ωB97M-V//ωB97X-D3(BJ) predicts that the gas-phase dissociation SbH2Me⁺ → SbHMe + H⁺ (remark: not checked against measurements) has a dissociation energy D_0 of 7.56 eV.
HSE predicts that the Al-O pair (Al_{Ga}–O_{i}) in monoclinic InGaZnO4 (IGZO) in P2/m, No. 10 (Ga and Zn ordered in rows, charge +1, spin 1/2, about Cs symmetry, nucleus: In with 6 O at 2.13 to 2.36 Å, 2.36 Å from the atom with the most spin) (remark: the isotropic part lacks core polarization) has an A(¹¹⁵In) principal value (smallest in magnitude) of -12.1 MHz, an A(¹¹⁵In) principal value (second largest in magnitude) of -12.2 MHz and an A(¹¹⁵In) principal value (largest in magnitude) of -13.9 MHz.